DFT results

LAK + defect scattering theory predicts that a complex of a vacancy on the Al sublattice and N in an interstitial position in rhombohedral Al5Mo (R-3c, No. 167) (Al vacancy at Wyckoff 18e) (remark: not checked against measurements; probably only metastable against splitting into two defects) has a Tr(Δρ0)/(3c) (c → 0) of 29.7 μΩ cm per at.%.
LAK + defect scattering theory predicts that interstitial C next to a vacancy of Al in Cu2Al3 (P-3m1) (vacancy on the 1a Al site) (remark: not checked against measurements; only metastable, as the same atoms are lower as a pair) has a Tr(Δρ0)/(3c) (c → 0) of 40.1 μΩ cm per at.%.
LAK + defect scattering theory predicts that interstitial N next to a vacancy of Sc in Al3Sc (Pm-3m) (remark: not checked against measurements) has a residual resistivity per atomic percent in the dilute limit of 24.0 μΩ cm per at.%.
PBEsol + defect scattering theory gives one extra Zr atom in cubic Zr3Al (Pm-3m, No. 221) (kick-out configuration on an Al site) (remark: not checked against measurements; a host atom left its site as it relaxed) a residual resistivity per atomic percent in the dilute limit of 61.4 μΩ cm per at.%.
PBEsol + defect scattering theory predicts that interstitial O next to a vacancy of Nb in Nb (Im-3m) has a residual resistivity per atomic percent in the dilute limit of 7.22 μΩ cm per at.%.
LAK + defect scattering theory gives a complex of a vacancy on the Al sublattice and O in an interstitial position in orthorhombic Al6Re (Cmcm, No. 63) (vacancy on the 8f Al site, in a hole beside the vacant site) (remark: not checked against measurements; only the initial slope, as a whole at.% may add far less) a Tr(Δρ0)/(3c) (c → 0) of 74.9 μΩ cm per at.%.
RPBE + defect scattering theory gives one extra Ca atom in cubic Al2Ca (Fd-3m, No. 227) (kick-out configuration on an Al site) (remark: not checked against measurements; less reliable, as a host atom has left its site) a residual resistivity per atomic percent in the dilute limit of 23.6 μΩ cm per at.%.
LAK + defect scattering theory predicts that interstitial O next to a vacancy of Al in Al3Ta (I4/mmm) (vacancy on the 4d Al site, D022 structure) (remark: not checked against measurements; only the initial slope, as a whole at.% may add far less; spin-orbit coupling would change it) has a Tr(Δρ0)/(3c) (c → 0) of 70.3 μΩ cm per at.%.
r2SCAN + defect scattering theory predicts that Cl at a vacancy of Al near Al on Sc's site in cubic ScAl (Pm-3m, No. 221) (remark: not checked against measurements; may not be converged with the cell's size; may depend on the cell's size) has a residual resistivity per atomic percent in the dilute limit of 49.9 μΩ cm per at.%.